Simulation summary

We ran rev-vdW-DF2 on a single Pt_Al defect 2.8 Å beneath the Al-terminated RuAl(100) surface and found that its height of Pt above the clean surface's top atoms is -2.79 Å, its displacement of Pt from the lattice site is 0.02 Å, its distance from Pt to the nearest Ru is 2.62 Å, its distance from Pt to the nearest Al is 2.82 Å, its Bader charge of Pt is -0.66 e and its largest displacement of a host atom is 0.05 Å.